{"formula": "(101) surface of α-cristobalite SiO2 with a single-silanol density of 4.9 nm⁻²", "case": "etch step (*O)SnF3 + HF(g) → *OH + SnF4(g) (HF breaking the last Sn-O back bond; once the site has reacted with 2 HF; Sn in place of the reacting Si atom; the site also has a dative bond to *OH), 1.63 nm² cell", "xc": "r2SCAN+rVV10", "remark": "not checked against measurements", "energy change on adsorption of the intact reactant (negative if bound) [eV]": -0.70, "reaction energy from separated reactants to separated products [eV]": 1.14, "reaction energy ΔE at the most favourable site found (isolated reactants to isolated products) [eV]": 1.04, "energy of reaction from infinitely separated reactants to surface-bound products prior to desorption [eV]": -0.14, "desorption energy E_des of the volatile product [eV]": 1.28}
{"formula": "H/Ge(111) at a coverage of one H on every top-layer Ge atom", "case": "etch step (*Ge)GeF3 + HF(g) → *GeH + GeF4(g) (HF breaking the last Ge-Ge back bond), 1.25 nm² cell", "xc": "HSE06-D3(BJ)//r2SCAN+rVV10", "remark": "not checked against measurements", "energy change on adsorption of the intact reactant (negative if bound) [eV]": -0.32, "reaction energy from separated reactants to separated products [eV]": 0.68, "energy of reaction from infinitely separated reactants to surface-bound products prior to desorption [eV]": 0.50, "desorption energy E_des of the volatile product [eV]": 0.19}
{"formula": "β-Si3N4(0001) with 6.0 F and 6.0 NH per nm²", "case": "etch step (*N)2(*NH)SiF + CF4(g) → (*N)2SiF2 + *NH(CF3) (CF4 breaking the Si-N back bond (to *NH)), 1.50 nm² cell", "xc": "RPBE//r2SCAN+rVV10", "remark": "not checked against measurements", "energy change on adsorption of the intact reactant (negative if bound) [eV]": 0.19, "product energy minus the sum of the isolated reactant energies [eV]": 3.96, "reaction energy from separated reactants to product at the most favorable site found [eV]": 3.73}
{"formula": "fluorinated α-Al2O3(0001) with 10.2 F/nm²", "case": "ligand transfer F* + Al(CH3)3 → CH3* + AlF(CH3)2, which hands CH3 to a top Al atom (originally bonded to 2 O and 2 F; already with 1 CH3 in place of as many F), 1.37 nm² cell", "xc": "rev-vdW-DF2//r2SCAN+rVV10", "remark": "not checked against measurements; the starting surface has a lower form", "energy of adsorption before the reaction step (negative if bound) [eV]": -1.14}
{"formula": "a-HfO2 surface, F surface density 6.7 nm⁻²", "case": "etch step *HfF4 + HF(g) → *HfF4-F + H (on 1 O), where F is shared with Hf (HF splitting its H-F bond), at a site where one Hf atom starts bonded to O at 1.96, O at 2.03, O at 2.03, F at 2.16, F at 2.18, F at 2.25, F at 2.43 Å, 1.19 nm² cell", "xc": "RPBE//r2SCAN+rVV10", "remark": "not checked against measurements; one patch of a glass that a learned potential made; one site of one small amorphous model; the surface is metastable, as it has a lower form", "energy of adsorption before the reaction step (negative if bound) [eV]": -0.64}
{"formula": "clean InAs(110)", "case": "reaction N2H4 → NHNH2* + H* (dissociative adsorption), 1.57 nm² cell", "xc": "ωB97M-V//r2SCAN+rVV10", "remark": "not checked against measurements", "energy of adsorption before reaction, with negative values for bound states [eV]": -1.24, "reaction energy with the separated reactants as the zero of energy, to the product [eV]": 0.63, "reaction energy at the most stable site found, from separated reactants to product [eV]": -0.29}